Simulation summary

Within r²SCAN+U, Sr2Pb2YCu3O8 in Pmna is found to have a max. atomic-sphere spin moment m_s of 0.60 Bohr magnetons and a total energy of the lowest non-AM ordering minus that of the lowest AM ordering of -5.1 meV per magnetic atom.
K5CoO2Te in No. 123 was studied in r²SCAN+rVV10, where its average Bader charge of K equals 0.78 e, its average Bader charge of Co equals 0.27 e, its average Bader charge of O equals -1.32 e and its average Bader charge of Te equals -1.51 e.
the Mo-Ru-Ga compound MoRu4Ga3 in No. 139 was studied in r2SCAN, where its bulk modulus K equals 249 GPa.
the Ca-Zn-Ga compound Ca4ZnGa2 in No. 166 was studied in r2SCAN, where its average Bader charge of Ca equals 1.28 e, its average Bader charge of Zn equals -0.97 e and its average Bader charge of Ga equals -2.08 e.